DFT results

- initially bare RuAl(110), after adsorbing 8.0 O per nm², 1.00 nm² cell: r²SCAN+rVV10 (remark: a rebuilt layer, which a real surface needn't reach; from a provisional projection; r2SCAN+rVV10's magnetism here may be an artefact) mean O-Al ICOHP (added O bonded to 2 Al and 1 Ru) -6.76 eV, mean O-Al bond order ICOBI (added O bonded to 2 Al and 1 Ru) 0.65, mean O-Ru ICOHP (added O bonded to 2 Al and 1 Ru) -1.92 eV, mean O-Ru bond order ICOBI (added O bonded to 2 Al and 1 Ru) 0.30
- aluminum (111) surface, bare before adsorption, with 1.2 × 10¹⁴ O atoms/cm² adsorbed, 0.83 nm² slab cell: r²SCAN+rVV10 (remark: from a provisional projection) average ICOHP(O–Al) (added O at fcc site, bound to 3 Al) -5.01 eV, average ICOBI(O–Al) (added O at fcc site, bound to 3 Al) 0.50